DFT results

Compound  Symmetry  Case  Method  Remark  Electronic density of states near the Fermi level (within about 0.2 eV) [states/eV per atom]
trigonal Sn2VS6  P-3m1  under 1 GPa  DFT-LDA  doubtful: the average over energy may be far from the value at the Fermi level itself, and can even change the other way  0.299